{"compound": "Na₄TiVF₁₀", "space_group": "C2/m, No. 12", "method": "PBEsol", "mean Na-site bond distance (CN = 6) [angstrom]": 2.396}